DFT results

r2SCAN on HSE06 geometries predicts that the In_Si–Cr_i pair in Si (silicon) (charge +1, spin 2, about Cs symmetry, nucleus: Cr with 9 Si at 2.52 to 2.85 Å and 1 In at 2.61 Å, part of the defect and with the most spin) (remark: not checked against measurements) has an eQV_zz/h at the ⁵³Cr nucleus of 10.2 MHz. r2SCAN on HSE06 geometries predicts that Cr on Ge's site in rutile GeO2 (P42/mnm) (charge 0, spin 1, about D2h symmetry, nucleus: Cr with 6 O at 1.89 to 1.90 Å, part of the defect and with the most spin) (remark: not checked against measurements) has an eQV_zz/h at the ⁵³Cr nucleus of 36.3 MHz.